Calculated properties

According to PBEsol, Fe4Ga3 (space group I4/mmm) (on the lattice of Fe4Al3) has a total magnetic moment per atom of 1.15 μ_B/atom. According to PBEsol, KBa2AgBr6 (space group R3) has a formation energy per atom of -1.81 eV atom⁻¹.